Computed values

| Crystal | Method | Remark | Result |
|---|---|---|---|
| Ga hopping along Si²⁺-O-Si⁴⁺ at a thick Si(001)/SiO2 interface, model E (across 5: Si-O-Si 135°) | HSE06 (CP2K, on relaxed structures, arrangements: 3, spin orbit: False) | - | formation energy relative to the atom in crystalline Si 1.44 eV |
| Sb for Ge in plane 1 (site 4, with 2 Ti, 2 Ge and 1 Si as neighbours) at a contact of amorphous Ti0.33(Si,Ge)0.67 on Si0.5Ge0.5, sample 2 | HSE06+SOC | - | segregation energy from the bulk -1.37 eV; shift of the electron barrier -0.265 eV |
| Σ19(331) boundary in cobalt with fluorine replacing the host atom at the spacious site | r2SCAN (our DFT code) | - | specific resistance 1.542 fΩ m² |
| Sb-doped a-Ti0.50Si0.50/Si contact (sample 14, dopant on Si site 4 in plane 4, with 4 Si neighbors) | HSE06+SOC | - | segregation energy from the bulk -0.47 eV; shift of the electron barrier -0.520 eV |
| substitutional P on Si site 1 (3 Ge and 1 Si neighbors) in layer 2 of the a-Ni0.50(Si,Ge)0.50/Si0.5Ge0.5 interface (sample 4) | r2SCAN (VASP, relaxed) | - | segregation energy from the bulk -1.02 eV; shift of the electron barrier -0.265 eV; volume added by the dopant -1.35 Å³ |
| P migration in the +1 charge state along the Si⁴⁺-O-Si⁴⁺ bridge in amorphous SiO2 (model F, bridge 2, Si-O-Si angle 113°) | hybrid DFT (HSE06) | - | formation energy relative to the atom in crystalline Si and a host with the same charge -1.43 eV |
| Ru (10-12) grain boundary with O at interstitial site 1 | LDA (CP2K, on a learned potential's structure) | - | specific resistance 0.721 fΩ m² |
| oxygen adlayer on Sc(0001) with the second metal layer replaced by Lu | r2SCAN (our DFT code, free layers: 2, k points: 12, layers: 4, spin orbit: False) | a layer is far from its own lattice | O adsorption energy at 1/4 ML -6.84 eV |
| oxygen on a monolayer of Pd on Pt(111), after 1 L of O2 at 700 K | BEEF-vdW (VASP) | - | adsorption energy of the last O atoms -1.06 eV; mean O adsorption energy -1.06 eV |
| aluminum interstitial at site 2 (1 Mo and 5 Si neighbours) in an amorphous Mo0.33Si0.67 contact layer on silicon (sample 3) | DFT (r2SCAN) | - | volume added by the dopant 0.645 Å³; energy left once the dopant is taken out 0.00080 eV; volume change left once the dopant is taken out, in size 0.11 Å³ |
| Ga-on-Si substitution with 2 Ti and 4 Si neighbours in the film of the a-Ti0.50Si0.50-on-Si contact (site 1, sample 6) | r2SCAN (our DFT code, unrelaxed, k points: 4) | - | segregation energy from the bulk -0.75 eV; shift of the electron barrier 0.126 eV |
| (11-23) ruthenium grain boundary (form 2) with both the spacious and the compressed lattice site vacant | DFT (r2SCAN) | - | segregation energy per defect -1.58 eV; boundary energy 3.498 J/m²; excess volume 0.681 Å; specific resistance 0.804 fΩ m² |
| elementary silicon diffusion step for charge q = +1 via Si(4+)-O-Si(4+) in amorphous SiO2 structure F (crossing 24, 131° Si-O-Si angle) | HSE06 (CP2K, on relaxed structures, arrangements: 3, mesh: 1) | - | formation energy relative to the atom in crystalline Si and a host with the same charge -0.39 eV |
| chemisorbed O on 1 ML Pd/Au(111) after dosing 10 L of O2 at 450 K | kinetic Monte Carlo on r2SCAN (VASP) | - | oxygen coverage 0.12 ML |
| phosphorus in place of silicon on the film side of the interface between amorphous Ti0.50(Si,Ge)0.50 and the underlying Si0.5Ge0.5 (site 1, surrounded by 3 Ti and 3 Si, sample 14) | DFT (r2SCAN) | - | volume added by the dopant -1.75 Å³; energy left once the dopant is taken out 0.00085 eV; volume change left once the dopant is taken out, in size 0.032 Å³ |
| chemisorbed O on 1 ML Rh/Pt(111) after dosing 30 L of O2 at 400 K | PET-MAD (a learned potential) | - | adsorption energy of the last O atoms -2.15 eV; mean O adsorption energy -2.87 eV |